Simulation summary

| Crystal | Space group | System | Theory | Calculated minimum direct band gap [eV] |
|---|---|---|---|---|
| spinel ZnIn2O4 | - | +2.4% uniaxial strain along [001], other dimensions held | HSE06@PBE | 2.494 |
| Hf3SnS8 | P-3m1 | +1% biaxial strain in the (0001) plane | PBE0@PBE | 3.317 |